{"compound": "Si-terminated fluorite CoSi2(111) with one adsorbed S atom per cell", "system": "cut with its top layer 0.77 Å above the next (Co) layer, 147 Å² surface cell", "method": "DFT (r2SCAN)", "average Co–S bond length between deposited atoms and the substrate [Å]": 2.26, "average Si–S bond length between deposited atoms and the substrate [Å]": 2.31}